Calculated properties

- OS5SrTa2 (Cm, monoclinic): r²SCAN+rVV10 atomic volume 21.9 Å3/atom